DFT results

When the reaction Hf(NMe2)4 → HfC8H24N4(H)* (in which the surface's O-H bond parts, with what it took from the surface in brackets; Hf(NMe2)4 = tetrakis(dimethylamido)hafnium) at a full inhibitor layer of trichloro(propyl)silane (bound by Si(nPr)Cl3 + H* → SiC3H7Cl2* + HCl; 2.5 per nm²) on amorphous HfO2 film surface with an areal OH density of 6.7/nm² (at a gas pressure of 10 Pa, in a 1.19 nm² simulation cell) is calculated with transition-state theory on rev-vdW-DF2//r2SCAN+rVV10 (remark: not checked against measurements; one patch of a glass that a learned potential made; the product can fall back, so it assumes a further step that takes 1 s; with estimated vibrations), the log10(r_net / s⁻¹) per site at 150 °C, competing reactions neglected is -17.0, the log10(r_net / s⁻¹) per site at 250 °C, competing reactions neglected is -17.7 and the log10(r_net / s⁻¹) per site at 350 °C, competing reactions neglected is -18.2. We ran transition-state theory on r2SCAN+rVV10 on the reaction ZrCl4 → ZrCl3* + Cl* at a full inhibitor layer of (dimethylamino)trimethylsilane (bound by SiMe3(NMe2) → SiC5H14N* + ½ H2; 2.0 per nm²), less one molecule per cell, on bare W(110) (1.48 nm² cell, gas at 10 Pa) (remark: not checked against measurements; the product can fall back, so it assumes a further step that takes 1 s; with estimated vibrations) and found that its log10(r_net / s⁻¹) per site at 150 °C, competing reactions neglected is -4.3, its log10(r_net / s⁻¹) per site at 250 °C, competing reactions neglected is -3.5 and its log10(r_net / s⁻¹) per site at 350 °C, competing reactions neglected is -2.9.